crystal & symmetry & theory & formation enthalpy [eV per atom] \\
\hline
tetragonal Au-Sn-Cu-In compound Au$_2$SnCuIn$_2$ & P-4m2 & r2SCAN-L & -0.05 \\